When PAt3O4 (space group R3) is calculated with r2SCAN+rVV10, the crystal density is 4.20 g cm⁻³ and the energy relative to competing phases is 117 meV per atom.
We ran r2SCAN+rVV10 on monoclinic ScAs3Se6 (space group P21/m) and found that its crystal density is 4.98 g cm⁻³, its energy relative to competing phases is 27 meV per atom and its cohesive energy per atom is 3.53 eV atom⁻¹.
When monoclinic Ba2TiSiP4 (space group C2/m) is calculated with r2SCAN meta-GGA, the crystal density is 3.74 g cm⁻³, the energy relative to competing phases is 264 meV per atom and the cohesive energy per atom is 4.20 eV atom⁻¹.
When orthorhombic Li3AlCrO5 (space group Pna21) is calculated with r2SCAN+U, the crystal density is 2.89 g cm⁻³ and the energy relative to competing phases is 58 meV per atom.
When cubic hafnium oxysulfide (space group P213) is calculated with r2SCAN meta-GGA, the crystal density is 8.21 g cm⁻³, the energy relative to competing phases is -4 meV per atom and the cohesive energy per atom is 6.86 eV atom⁻¹.
We ran r2SCAN+rVV10 on trigonal Co2NbMoS6 (space group P3m1) and found that its crystal density is 4.86 g cm⁻³, its energy relative to competing phases is 92 meV per atom and its cohesive energy per atom is 4.93 eV atom⁻¹.
We ran r2SCAN meta-GGA on monoclinic AgZrO3 (space group P21) and found that its crystal density is 6.51 g cm⁻³, its energy relative to competing phases is 30 meV per atom and its cohesive energy per atom is 5.69 eV atom⁻¹.
We ran r2SCAN meta-GGA on orthorhombic MnCu2 (space group Pmma) and found that its crystal density is 8.12 g cm⁻³, its energy relative to competing phases is 26 meV per atom, its cohesive energy per atom is 3.71 eV atom⁻¹ and its N(EF) is 0.30 per eV per atom.